ordered Sn₀.₅Ge₀.₅Se (space group P2₁/m), 2D sheet, 1 monolayer | rev-vdW-DF2 | mean distance to the nearest neighbour: 2.633 Å | height between the outermost atoms: 8.421 Å | lattice constant a: 4.062 Å | lattice constant b: 4.421 Å
CdSiNSb(11-20) slab (space group P3m1), 5.9-Å-thick slab | DFT-r2SCAN | mean distance to the nearest neighbour: 2.020 Å | distance between the film's outermost nuclei: 4.660 Å | shortest distance between two atoms: 1.627 Å
corundum-type In₂S₃(0001) slab, 6.0-Å-thick slab | DFT-PBE | mean distance to the nearest neighbour: 2.472 Å | distance between the film's outermost nuclei: 3.262 Å | shortest distance between two atoms: 2.425 Å
C16 Zr₂Fe(101) slab, 10.4-Å-thick slab | DFT-r2SCAN | mean distance to the nearest neighbour: 2.557 Å | distance between the film's outermost nuclei: 8.921 Å | shortest distance between two atoms: 2.499 Å
ordered Sn₀.₅Ge₀.₅Se₂ (space group P2/m), 2D sheet, 1 monolayer | PBE+D3(BJ) | mean distance to the nearest neighbour: 2.609 Å | height between the outermost atoms: 3.149 Å | lattice constant a: 3.707 Å | lattice constant b: 6.432 Å
BaTe₃(100) slab (space group P-42₁m), 7.9-Å-thick slab | DFT-PBEsol | mean distance to the nearest neighbour: 3.101 Å | distance between the film's outermost nuclei: 7.150 Å | shortest distance between two atoms: 2.947 Å
Zn, (10-10)-cut slab, approximately 11 Å thick, with Mg on the outermost Zn sites | DFT-PBEsol | mean distance to the nearest neighbour: 2.586 Å | height between the outermost atoms: 9.601 Å | distance from a replaced site to the nearest atom of the rest of the film: 2.829 Å
TiB (space group Pnma), (001) surface, 4.5 Å film | DFT-PBEsol | mean distance to the nearest neighbour: 1.959 Å | distance between the film's outermost nuclei: 3.309 Å | shortest distance between two atoms: 1.748 Å
MnZnPd2 (space group Pmmm), (110) surface, 4.5 Å film | DFT-PBE | mean distance to the nearest neighbour: 2.620 Å | distance between the film's outermost nuclei: 2.482 Å | shortest distance between two atoms: 2.612 Å
Te₈S(100) slab (space group C2), 11.0-Å-thick slab | DFT-PBEsol | mean distance to the nearest neighbour: 2.720 Å | distance between the film's outermost nuclei: 9.398 Å | shortest distance between two atoms: 2.417 Å
ordered Ta₀.₅Nb₀.₅C(11-20) slab (space group P-6m2), 4.7-Å-thick slab | DFT-PBE | mean distance to the nearest neighbour: 2.089 Å | distance between the film's outermost nuclei: 3.088 Å | shortest distance between two atoms: 2.048 Å
HgS (space group P63mc), (10-10) surface, 11.0 Å film | DFT-PBE | mean distance to the nearest neighbour: 2.506 Å | distance between the film's outermost nuclei: 10.49 Å | shortest distance between two atoms: 2.428 Å
PbF₂(111) slab (space group Fm-3m), 10.2-Å-thick slab | DFT-PBEsol | mean distance to the nearest neighbour: 2.482 Å | distance between the film's outermost nuclei: 8.132 Å | shortest distance between two atoms: 2.471 Å
HfTaC₂(11-20) slab (space group R-3m), 9.6-Å-thick slab | DFT-r2SCAN | mean distance to the nearest neighbour: 2.165 Å | distance between the film's outermost nuclei: 7.939 Å | shortest distance between two atoms: 2.078 Å
B2 KCl (space group Pm-3m), (110) surface, 8.1 Å film | DFT-PBE | mean distance to the nearest neighbour: 3.282 Å | distance between the film's outermost nuclei: 5.422 Å | shortest distance between two atoms: 3.255 Å
RhCuAl₂(110) slab (space group P4/mmm), 6.3-Å-thick slab | DFT-PBEsol | mean distance to the nearest neighbour: 2.542 Å | distance between the film's outermost nuclei: 4.360 Å | shortest distance between two atoms: 2.494 Å
HfNbC2 (space group R-3m), (11-20) surface, 8.0 Å film | DFT-PBE | mean distance to the nearest neighbour: 2.174 Å | distance between the film's outermost nuclei: 6.371 Å | shortest distance between two atoms: 2.083 Å
MgO(001) slab, 17.0-Å-thick slab | DFT-PBE | mean distance to the nearest neighbour: 2.121 Å | distance between the film's outermost nuclei: 14.94 Å | shortest distance between two atoms: 2.106 Å
MoGe2 (space group Pnma), (001) surface, 8.5 Å film | DFT-PBEsol | mean distance to the nearest neighbour: 2.568 Å | distance between the film's outermost nuclei: 6.926 Å | shortest distance between two atoms: 2.513 Å
BiCuSeO(100) slab (space group P4/nmm), 5.8-Å-thick slab | DFT (LDA) | mean distance to the nearest neighbour: 2.277 Å | distance between the film's outermost nuclei: 4.246 Å | shortest distance between two atoms: 2.140 Å
Mn₃Sn, (0001)-cut slab, approximately 8 Å thick, with Ni on the outermost Mn sites | DFT-PBEsol | mean distance to the nearest neighbour: 2.517 Å | height between the outermost atoms: 6.883 Å | distance from a replaced site to the nearest atom of the rest of the film: 2.471 Å
NiCu, (100) film, about 8 Å thick ({111} on the underlying cubic axes), with Fe for the outermost Cu | DFT-PBEsol | mean distance to the nearest neighbour: 2.421 Å | height between the outermost atoms: 6.135 Å | distance from a replaced site to the nearest atom of the rest of the film: 2.411 Å
In, (001)-cut slab, approximately 11 Å thick, with Cu on the outermost In sites | DFT-PBEsol | mean distance to the nearest neighbour: 2.707 Å | distance from a replaced site to the nearest atom of the rest of the film: 2.574 Å
α-Al₂O₃(0001) slab, 10.8-Å-thick slab | DFT-PBEsol | mean distance to the nearest neighbour: 1.810 Å | distance between the film's outermost nuclei: 8.889 Å | shortest distance between two atoms: 1.700 Å